Compound	Symmetry	System	Method	Remark	Result
reaction of Al(C2H5)2(OH) with H2O to form Al(C2H5)(OH)2 and C2H6 in the gas phase	-	-	r²SCAN-D4//ωB97X-D3(BJ)	the same calculation in ωB97M-V missed its lab check on activation energies	enthalpy barrier at 298 K with respect to the free reactants on the singlet potential energy surface -31.2 kJ/mol
gaseous InMe2(dmae)	-	name: (2-dimethylaminoethoxo)dimethylindium	G0W0@ωB97X-D3(BJ)//ωB97X-D3(BJ)	not checked against measurements	electron binding energy of occupied level 2, numbered downward from the highest with degenerate levels taken together 9.1 eV; electron binding energy of occupied level 3, numbered downward from the highest with degenerate levels taken together 9.5 eV; electron binding energy of occupied level 4, numbered downward from the highest with degenerate levels taken together 10.0 eV; electron binding energy of occupied level 5, numbered downward from the highest with degenerate levels taken together 11.7 eV; electron binding energy of occupied level 6, numbered downward from the highest with degenerate levels taken together 12.9 eV; electron binding energy of occupied level 7, numbered downward from the highest with degenerate levels taken together 13.2 eV
F2 adsorbed on the bare (100) facet of Cu	-	coverage 0.99 per nm², reacted: split into 2 × F (on Cu), 1 F-F bond opened	vdW-DF2	the same calculation in r2SCAN+rVV10 missed its lab check	reaction energy for chemisorption from the gas, with reaction at the surface (negative = exothermic) -6.22 eV
RuO2	P42/mnm	interstitial P, under 1 bar each of PH3 and H2, if no compound forms	r2SCAN	not checked against measurements; run without spin, though r2SCAN would give the crystal moments; beyond the dilute limit, so only a formal value	log10 of the phosphorus solubility (atoms per host atom) at 100 °C 2.5; log10 of the phosphorus solubility (atoms per host atom) at 400 °C 1.4; log10 of the phosphorus solubility (atoms per host atom) at 800 °C 1.1
dissociation of adsorbed HCOOH into adsorbed COOH and H on CO-precovered Ir(111) (7.8 CO per nm²)	-	surface cell area 1.03 nm²	RPBE//rev-vdW-DF2	the layer rearranges into a higher form than its reference, and a lower one may exist; any barrier to entering the layer is left out; the saddle is mainly another motion than the bond's breaking	TS energy vs. gas-phase reactant 1.54 eV
cluster of 2 Zn atoms on freestanding single-layer MoS2 with one S vacancy per 16 top-layer S sites	-	most stable structure located, not reacted with the substrate	rev-vdW-DF2	the same calculation in r2SCAN+rVV10 missed its lab check; a cluster changed between flat and heaped in this method; the flat form isn't level	energy per metal atom referenced to the bulk phase of the metal 0.44 eV; cluster binding energy per atom with respect to atoms in vacuum (> 0 if bound) 0.67 eV
a single Mn adatom at an A step (with a square microfacet) of Au(111)	-	-	transition-state theory on PBEsol with r²SCAN+rVV10's prefactor	the same calculation in r2SCAN+rVV10 missed its lab check on barriers	Γ_hop per path for step descent at 25 °C 370000 s⁻¹; Γ_hop per path for step descent at 100 °C 8.5e+06 s⁻¹; Γ_hop per path for step descent at 250 °C 3.1e+08 s⁻¹; Γ_hop per path for step descent at 400 °C 2.2e+09 s⁻¹
Hf/W(110), single adatom at a close-packed step	-	-	PBEsol	-	energy at the lower step edge relative to the terrace -0.953 eV
bare monoclinic HfO2(-111)	-	one impact of a neutral 50 eV Ar atom, incident at 75° from the normal, on a line that passes 1.67 Å from Hf 0.9 Å below the top and 1.94 Å from O 0.4 Å below the top, slab at 0 K	r²SCAN molecular dynamics	not checked against measurements; one trajectory, not a mean	number of ruptured substrate bonds in the final configuration 0.00
amorphous InGaZnO_x (In/Ga/Zn molar ratio 2/3/1)	-	O atom (neighbours Ga at 1.83 Å (which has 4 O), Ga at 1.91 Å (5 O), Zn at 1.91 Å (4 O); 1.79 Å from the defect) at an O vacancy (charge +2; the missing O was bonded to 1 In, 1 Ga and 1 Zn; nearest metals Zn at 1.7 Å, Ga at 1.9 Å, In at 2.3 Å, Ga at 3.5 Å and Ga at 3.8 Å)	LAK on r²SCAN geometries	such values missed their lab check; a learned potential made the glass	¹⁷O quadrupole coupling C_Q (eQV_zz/h) 4.77 MHz; quadrupolar asymmetry 0.51
F on O's site in amorphous Ga-Zn oxide (Ga:Zn = 1:5)	-	at an O site originally bonded to Ga at 1.81 Å, Zn at 1.86 Å, Zn at 1.92 Å	HISS	a learned potential made the glass; not checked against measurements; one site in one model	Fermi level, counted upwards from the conduction band minimum, at which the ion takes two electrons and parts into a neutral O vacancy and a distant ion (charge +1) -0.13 eV
amorphous In-Ga-O with In:Ga = 1:2	-	Ga atom (bonded to 4 O; 3.30 Å from the defect) at an O vacancy holding one H (charge +1; as H on metal; the missing O was bonded to 1 In and 2 Ga; nearest metals Ga at 1.9 Å, In at 2.3 Å, Ga at 2.5 Å, Ga at 2.8 Å and Ga at 3.5 Å)	LAK on r²SCAN geometries	such values missed their lab check; a learned potential made the glass	NQCC C_Q for Ga-71 27.7 MHz
Y-doped polar orthorhombic HfO2 (Pca2₁) with Y on 12.5% of cation sites, compensating vacancies on 3.12% of O sites, and the dopants filling adjacent cation planes normal to b in turn	-	zero stress, Hf28Y4O62 supercell, single domain, axis 1 ∥ long axis, axis 3 ∥ P (fluorite reference)	r²SCAN+rVV10	not checked against measurements	elastic stiffness coefficient c44 (Voigt notation) 82 GPa; elastic stiffness coefficient c55 (Voigt notation) 71 GPa; elastic stiffness coefficient c66 (Voigt notation) 107 GPa
OH-terminated α-Al2O3(0001) with 5.1 terminal OH nm⁻² and 5.1 bridging OH nm⁻²	-	band of the bend of OH bonded to three Al (mixed with the antisymmetric Al-O stretch of OH bonded to three Al; the lower in wavenumber of 2 such; 7 modes per cell), cell area 1.4 nm²	PBEsol	such values missed their lab check in r2SCAN+rVV10	harmonic vibrational frequency (intensity-weighted average) 648 cm⁻¹
amorphous In-Zn-O with In:Zn = 1:5	-	Zn atom (bonded to 4 O; 3.84 Å from the defect) at an O vacancy (charge 0; the missing O was bonded to 2 In and 2 Zn; nearest metals In at 1.7 Å, Zn at 1.9 Å, Zn at 2.1 Å, In at 2.9 Å and Zn at 3.2 Å)	HSE06 on r²SCAN geometries	such values missed their lab check; a learned potential made the glass; it may ionize in a larger cell	electric quadrupole interaction constant C_Q(⁶⁷Zn) 15.4 MHz
reaction 5 TiCpCl3(g) + 24 SiH2Cl2(g) → Ti5Si3(s) + 5 CpH(g) + 21 SiHCl3(g) + 11 H2(g)	-	-	ωB97M-V with measured sublimation enthalpies and rev-vdW-DF2's formation energy of the solid	this method missed its lab check	ΔH_298K for the reaction 0.10 eV
amorphous In-Zn oxide (In:Zn = 1:1)	-	O atom (bonded to 2 In and 1 Zn; 3.23 Å from the defect) at interstitial H (charge +1; as a hydroxyl; nearest metals Zn at 2.5 Å, In at 2.6 Å, In at 2.6 Å, In at 2.7 Å and In at 3.1 Å)	HSE06 on r²SCAN geometries	such values missed their lab check; a learned potential made the glass; includes a lasting rearrangement of the glass	¹⁷O quadrupole coupling C_Q (eQV_zz/h) 5.42 MHz
reaction Hf(cyclo[C(CH2)CHCHCHCH])(MeCp)* → Hf(MeCp)* + cyclo[C(CH2)CHCHCHCH]* on Hf/N-terminated HfN(100)	-	-	harmonic transition-state theory on optB88-vdW//rev-vdW-DF2	the same calculation in rev-vdW-DF2 missed its lab check on barriers; an adsorbate's ring lies on the surface, and has nearly left its metal; the barrier may be far too high, as the path may not begin at the reactant's lowest pose; DFT didn't follow the whole path	log10 of the forward rate coefficient in s⁻¹ at 200 °C -2.3; log10 of the forward rate coefficient in s⁻¹ at 300 °C 0.4; log10 of the forward rate coefficient in s⁻¹ at 400 °C 2.3
amorphous In-Ga-Zn oxide (In:Ga:Zn = 2:1:3)	-	In atom (bonded to 6 O; 2.46 Å from the defect) at interstitial H (charge -1; as a hydroxyl; nearest metals In at 2.3 Å, In at 2.5 Å, Zn at 2.5 Å, Zn at 2.6 Å and Zn at 2.7 Å)	HSE06 on r²SCAN geometries	such values missed their lab check, which had only other elements; a learned potential made the glass; metals trap two of the electrons, and in HSE06 such forms are almost never as stable as charge +1	¹¹⁵In NQCC (C_Q) -229 MHz
clean TiN(100)	-	N atom (in C2H6N; bonded to 2 C, and to Ti of the surface) of the adsorbed product of the step Hf(NMe2)3* → Hf(NMe2)2* + NMe2* (earlier: Hf(NMe2)4 dissociates at its bond to NMe2), coverage = 0.86/nm2	r²SCAN ΔSCF on r²SCAN+rVV10 geometries	not checked against measurements; the program warned about the relaxation's electronic state; the product may have lower forms	N 1s CLS (reference: N bonded to 2 C and Hf in gaseous Hf(NMe2)4, adsorbate-free surface WF added) -2.43 eV; initial-state N 1s CLS (ref.: N bonded to 2 C and Hf in gas-phase TDMAHf, work function Φ of the adsorbate-free surface added) -0.23 eV; final-state (screening) part of the N 1s shift (relative to N bonded to 2 C and Hf in gaseous Hf(NMe2)4, after adding the adsorbate-free surface's work function) -2.20 eV
BAs (space group F-43m) doped with Si to 2.3×10²¹ cm⁻³ (6.25% substitution of As)	-	regularly spaced neutral dopants, constrained to the pristine r2SCAN cell, no SO coupling	TASK on r²SCAN geometries	the same calculation in HSE06 missed its lab check	conductivity effective mass of the undoped host with the same number of holes in the rigid-band model 0.342 m₀; unscreened plasma energy of the undoped host in the rigid-band approximation at the same hole concentration 3.03 eV
ZrO2(-111) (monoclinic, fluorinated surface, 18.0 F/nm²)	-	reaction Zr* + 4 F* + 3 Hdmae(g) → Zr vacancy + ZrF(dmae)3(g) + 3 HF(g) (dmae = 2-dimethylaminoethoxide) at a top Zr atom (originally bonded to 6 F; already out on the surface, 6.4 Å from its lattice site), rebuilt surface, 1.33 nm² simulation cell	r²SCAN+rVV10	this method missed its lab check on which materials etch; the surface has many rebuilt forms, and lower ones may exist; the surface is metastable, as it has a lower form	ΔE_rxn per atom removed (overall reaction) 2.57 eV
Ga1 N1	-	pair made of the N self-interstitial and Fe at the Ga position, total magnetic moment 4 μB for q = 0 and 3 μB for q = -1	HISS	-	mass-weighted displacement ΔQ between charge states 0 and -1 1.51 amu^½ Å; maximum atomic displacement between charge states 0 and -1 0.11 angstrom
TiO2	I41/amd	cleavage on the (001) plane, anatase structure, cut between atomic planes 1.58 Å apart, with O outermost on both sides	r2SCAN	on a k-mesh that may miss the band edges	computed Eg (rigid opening δ = 1.05 Å) 1.96 eV; computed Eg (rigid opening δ = 1.4 Å) 1.92 eV; computed Eg (rigid opening δ = 1.9 Å) 1.90 eV; computed Eg (rigid opening δ = 2.6 Å) 1.89 eV; computed Eg (rigid opening δ = 3.6 Å) 1.88 eV
Al1 As1	F-43m, No. 216	Mg_Al at the As core of the 90° Shockley partial dislocation, Burgers vector 1/6⟨112⟩, line along ⟨110⟩, glide plane (111), core structure: glide set, with the double-period reconstruction, one defect per 16.1 Å of line	HSE06 on r²SCAN geometries	the same calculation in r2SCAN missed its lab check in Si; includes the potential of a charged line, which depends on the cell	dislocation binding energy of the defect with charge -1, positive if attractive 0.83 eV
a-SiOₓ, x = 1.5, with a single W interstitial	-	cell average, taking the minimum-energy configuration from each cell	PBEsol on r²SCAN geometries	not checked against measurements; the glass is a bond-switching model	(+/0) CTL above the VBM 0.05 eV
amorphous Al2O3 on amorphous In3GaZn2O8	-	added N atom (bonded to 4 In at 2.09 to 2.17 Å; 6.8 Å into the amorphous In3GaZn2O8 from the interface) at an O vacancy with added N (charge -1; 6.8 Å into the amorphous In3GaZn2O8 from the interface) in a stack	r²SCAN ΔSCF on HSE06 geometries	atoms' shifts narrowly missed their lab check; one small model of the interface; includes a wider rearrangement of the stack	N 1s peak position (binding energy, amorphous In3GaZn2O8 VBM at zero, calibrated to one experimental peak) 394.36 eV
OH/H-terminated Si(100)-(2×1) (one of each per dimer, all OH on the same side of the dimer row)	-	C atom (in a molecule with no bond to the surface; bonded to H, C and N; C-C 1.37 Å, C-N 1.38 Å) of intact adsorbed imidazole, coverage = 0.85/nm2	PBEsol ΔSCF on r²SCAN+rVV10 geometries	the surface is metastable, as it has a lower form	C 1s BE (vs. E_vac of the adsorbate-free surface, one-point calibration to experiment) 290.73 eV
single Cl atom adsorbed on monolayer 1T-SnS2	-	-	transition-state theory on r²SCAN+rVV10	this method missed its lab check on barriers; the prefactor is assumed, and may be tenfold off	rate constant k_hop(25 °C) per path, easiest direction 1.5e+06 s⁻¹; rate constant k_hop(100 °C) per path, easiest direction 3.9e+07 s⁻¹; rate constant k_hop(250 °C) per path, easiest direction 1.8e+09 s⁻¹; rate constant k_hop(400 °C) per path, easiest direction 1.6e+10 s⁻¹
reaction Ru(hfac)2(CO)2(g) + BH3(g) → Ru(s) + BH2OC(CF3)(CHC(CF3)(O))(g) + Hhfac(g) + 2 CO(g)	-	Hhfac: hexafluoroacetylacetone (enol), hfac: hexafluoroacetylacetonate	RPBE//rev-vdW-DF2	this method missed its lab check, putting depositions too far uphill	ΔEel for the reaction 0.07 eV; Gibbs free energy of reaction at 200 °C and 1 bar partial pressure of each gas -1.62 eV; Gibbs free energy of reaction at 300 °C and 1 bar partial pressure of each gas -1.97 eV; Gibbs free energy of reaction at 400 °C and 1 bar partial pressure of each gas -2.30 eV
wurtzite CdSe	-	Bi at the Cd position, best-case growth conditions for incorporation, μ_Bi = 0 eV and μ_Cd = -0.72 eV with the elemental standard states as zero	r²SCAN+rVV10 with HSE06 band edges + a hydrogenic model with r²SCAN's band mass	not checked against measurements	E_f(q = 0, EF = E_VBM) 1.23 eV
bixbyite In2O3	-	Os at the In position, charge +2, spin 3/2, on the In site with 6 O at a mean 2.18 Å, about S6 symmetry, nucleus: O with 4 In at 2.11 to 2.25 Å, 4.01 Å from the atom with the most spin, mean of 6 alike	r²SCAN on HSE06 geometries	-	¹⁷O nuclear quadrupole coupling e²Qq/h 1.68 MHz; net spin within the atom's Voronoi cell 0.003 electrons